Calculated properties

VNi9Sn2 (P4/mmm) / r²SCAN / ε″ (interband, 3 eV): 12 / ε″ (interband, 5 eV): 7.1
BaPtCuAl5 (Imm2) / r²SCAN / ε1 at 633 nm: 1.9 / optical dielectric constant (imaginary part, 633 nm): 22
PuCu2Ag3O6 (C2/m) / r²SCAN+U / mean atoms-in-molecules (AIM) basin volume for Ag: 19.8 Å3 / mean atoms-in-molecules (AIM) basin volume for Cu: 9.3 Å3 / mean atoms-in-molecules (AIM) basin volume for Pu: 14.8 Å3 / mean atoms-in-molecules (AIM) basin volume for O: 12.0 Å3
YBCO6.5 (Fmmm) / r²SCAN / compression modulus: 109 GPa